Computed values

Compound & Symmetry & Case & Theory & Remark & Result \\
\hline
diamond cubic Si & - & Cr-Sn pair (Cr$_\text{i}$–Sn$_\text{Si}$), charge +1, spin 5/2, about C2v symmetry, nucleus: Si with 4 Si at 2.35 to 2.42 Å and 1 Cr at 2.74 Å, 2.74 Å from the atom with the most spin & PBEsol on HSE06 geometries & - & N↑ − N↓ in the atom's Voronoi cell 0.072 electrons \\
amorphous In-Zn oxide (In:Zn = 1:3) & - & In atom (neighbours O at 2.07, 2.09, 2.18 and 2.21 Å; nearest metal Zn at 2.99 Å; 2.61 Å from the defect) at an O vacancy holding one H (charge 0; as H on metal; the missing O was bonded to 2 In and 2 Zn; nearest metals In at 2.0 Å, Zn at 2.1 Å, Zn at 2.3 Å, In at 2.6 Å and Zn at 2.7 Å) & LAK on r2SCAN geometries & a learned potential made the glass; it may ionize in a larger cell; this form is never the stable one in HSE06 & s-projected atomic spin population (PAW sphere) 0.034 electrons; p-orbital spin population in the atom's PAW sphere 0.039 electrons; d-projected spin population within the atomic PAW sphere 0.013 electrons \\
the reaction (Cp)* → cyclo[CCHCHCHCH]* + H* on Ir(211) precovered with 5.5 O per nm² & - & 1.09 nm² cell & optB88-vdW//rev-vdW-DF2 & the same calculation in rev-vdW-DF2 missed its lab check on clean surfaces' barriers & E$_{TS}$ − E$_{IS}$, with the adsorbed reactant as initial state 1.09 eV; reverse activation barrier from the separately adsorbed products 0.79 eV; E$_{TS}$(covered) − E$_{TS}$(clean), both relative to the gas phase 0.88 eV \\
initially clean Al(100) after adsorption of 0.8 S atoms per nm² & - & reaction 1/2 S2(g) → S(surface), lateral cell area of 1.27 nm² & r2SCAN+rVV10 & this method missed its lab check & average reaction energy from zero to this coverage -2.42 eV \\
otherwise clean InN(10-10) & - & reaction NH3(g) + Cl* → NH2* + HCl(g) (exchange with a surface group; the molecule's H atom bonds to the surface group's Cl atom, and the rest of the molecule stays on the surface) at a surface In atom, a neighbouring N bears H, 1.61 nm² cell & HSE06-D3(BJ)//r2SCAN+rVV10 & not checked against measurements & adsorption energy of the reactant before it reacts (negative values mean binding) -1.71 eV; reaction energy from separated reactants to separated products 1.15 eV \\
beta-Ga2O3 & C2/m & Sr on Ga's site, charge +1, spin 1, on the Ga site with 6 O at a mean 2.00 Å, about Cs symmetry, nucleus: Ga with 4 O at 1.81 to 1.89 Å, 1.89 Å from the atom with the most spin, mean of 2 alike & hybrid DFT (HSE06) & a lower, rearranged state exists; the isotropic part lacks core polarization & ⁶⁹Ga A-tensor eigenvalue of least magnitude -29.3 MHz; intermediate-magnitude principal value of the ⁶⁹Ga hyperfine tensor -30.7 MHz; ⁶⁹Ga principal hyperfine coupling constant (largest in magnitude) -31.7 MHz \\
AlHI* dissociating to AlH* + I* on Al/Cu-terminated η2-CuAl(001) (b < c < a) & - & - & r2SCAN+rVV10//rev-vdW-DF2 & this method puts whole depositions too far uphill & ΔE$_r$ (each adsorbed species calculated separately) -0.02 eV \\
monoclinic ZrO$_2$ & P2$_1$/c & Nb-Hf pair (Nb$_\text{Zr}$–Hf$_\text{Zr}$), charge +1, atom: O with 1 Hf at 2.15 Å, 2 Zr at 2.18 to 2.27 Å and 1 Nb at 2.28 Å, 2.2 Å from the defect & r2SCAN ΔSCF & such values missed their lab check & O 1s XPS chemical shift vs. the equivalent site in the defect-free crystal 0.13 eV; O 1s XPS chemical shift vs. the mean of all oxygen sites in the defect-free crystal 0.36 eV; O 1s BE shift due to initial-state effects, relative to the same lattice site in the pristine bulk 0.18 eV; final-state term of the O 1s CLS (referenced to the equivalent site in the defect-free bulk) -0.05 eV \\
amorphous In-Ga oxide (In:Ga = 1:5) & - & Ga atom (bonded to 4 O; 3.10 Å from the defect) at an O vacancy (charge +2; the missing O was bonded to 2 In and 2 Ga; nearest metals Ga at 1.7 Å, Ga at 2.2 Å, In at 2.5 Å, In at 2.9 Å and Ga at 3.1 Å) & LAK on r2SCAN geometries & such values missed their lab check; a learned potential made the glass; includes a lasting rearrangement of the glass; the sign means little, as η is near 1 & nuclear quadrupole coupling constant C_Q of ⁷¹Ga -32.7 MHz \\
Al3Sc & Pm-3m & Br trapped at a vacancy of Al, Br next to 4 Sc and 8 Al & DFT (r2SCAN) & - & q$_{Bader}$(Br) -0.96 e; Bader atomic volume of bromine 23.4 Å³ \\
reaction MoF$_2$* + H* → MoF* + HF* on Mo/Si-terminated tetragonal MoSi$_2$(110) & - & - & harmonic transition-state theory on optB88-vdW//rev-vdW-DF2 & the same calculation in rev-vdW-DF2 missed its lab check on barriers; the saddle is only one stage's, and another may be higher; DFT didn't follow the whole path & 200 °C forward rate constant per site at unit coverages, log10(k/s⁻¹) -2.8; 300 °C forward rate constant per site at unit coverages, log10(k/s⁻¹) 0.1; 400 °C forward rate constant per site at unit coverages, log10(k/s⁻¹) 2.1; log10 of the reverse rate constant in s⁻¹ at 300 °C, per site at unit coverages 11.3 \\
otherwise hydrogen-terminated Si(001)-2×1 surface & - & reaction Ga(CH3)2* + H* → GaCH3* + CH4(g) (elimination from an adsorbed fragment; the group's CH3 leaves with the other site's H) at the two atoms of one dimer (Ge-Ga(CH3)2 and Ge-H), periodic cell with a 2.36 nm² cross section & r2SCAN+rVV10 & - & ZPE correction to the forward activation energy -0.03 eV; ZPE correction to the reaction energy, to the separated products 0.05 eV \\
an extra Ru atom in amorphous In2O3 & - & charge 0, mean over cells' lowest sites & PBEsol on r2SCAN geometries & not checked against measurements; a learned potential made the glass; charge or spin leaves the guest in some cells & dissolution energy relative to bulk Ru 0.13 eV \\
HCOOH* → CHOH* + O* on Cp-precovered Mo(321) (2.4 Cp/nm²) & - & simulation cell of 1.67 nm² in the surface plane & rev-vdW-DF2 & not checked against measurements; the layer has a lower arrangement that the search missed & ΔE$_r$ (each adsorbed species calculated separately) -1.15 eV \\
ordered Hf$_{0.5}$Zr$_{0.5}$O$_2$ & P-1 & Ar interstitial defect (Ar$_\text{i}$), chemically ordered alloy & r2SCAN with HSE06 band edges & the carriers may be the host's own; a lower state may be missing; a further charge may be stable & upper limit of the stable charge-state range 2 e; lower end of the stable charge-state range 0.00 e \\
an O vacancy near the interface of amorphous Al2O3 on ZnO(11-20) & - & 2.3 Å into the amorphous Al2O3 from interface 2, at a site bonded to 3 Al & HISS & one site in one model; shallow levels aren't counted; a nearby site is lower; a lower state of another sort isn't counted; a lower structure may be missing & lowest-energy charge state with the Fermi level at the ZnO valence band edge 2 e; thermodynamically stable charge state at E$_F$ = E$_{CBM}$ in ZnO 0.00 e \\